Calculations on BaY3Si2 (space group P21/m) with r2SCAN yield a volume of 28.3 Å³ per atom.
Calculations on Y5C3As (space group Pbam) with r2SCAN yield a volume of 19.8 Å³ per atom.